Calculated properties

orthorhombic ordered Sn0.5Ge0.4Si0.1 (Imm2); PBEsol; average volume per atom 28.2 Å³/atom
hexagonal GaInSb (P6_3/mmc); SevenNet-l3i5 (machine-learned potential); arithmetic mean of the Voigt and Reuss shear moduli 2.62 GPa; Hill-averaged Young's modulus 7.70 GPa; second-order elastic constant C11 45.76 GPa; second-order elastic constant C12 42.42 GPa; second-order elastic constant C13 36.99 GPa; second-order elastic constant C33 44.28 GPa
rhombohedral Bi2IrLiO6 (R3); MACE-MPA-0 (machine-learned potential); compression modulus 39 GPa
orthorhombic Ag2Ca (Imma), +3% biaxial strain in the (010) plane; r2SCAN; calculated band gap 0.00 eV